Computed values

[r2SCAN+rVV10] C(110) (diamond type)/Sb(0001) interface (remark: this method failed its lab check): W_sep = 1.79 J/m^2, wetting angle = 0 °